MgNi8Zn10Ga2Ge3 in Cm
functional: r2SCAN+rVV10
energy of formation: -0.24 eV/atom

6H-Ru2CdBa3O9
functional: r2SCAN
energy of formation: -2.08 eV/atom

BN2S2OF7 in P2_1/m, monoclinic
functional: r2SCAN+rVV10
energy of formation: -1.55 eV/atom

Al2InSb3 in Cc, monoclinic
functional: r2SCAN+rVV10
energy of formation: -0.23 eV/atom

AlAsO4 in P3121
functional: r2SCAN+rVV10
energy of formation: -2.21 eV/atom
measured: formation enthalpy -1431.1 kJ/mol (298.15 K)

Bi7Na8SbO24 in R3, rhombohedral
functional: HSE06
energy of formation: -1.16 eV/atom

Al2MgGeAs4 in I-42m, tetragonal
functional: r2SCAN
energy of formation: -0.48 eV/atom

SnBa2B6O12 in R-3, rhombohedral
functional: r2SCAN
energy of formation: -2.65 eV/atom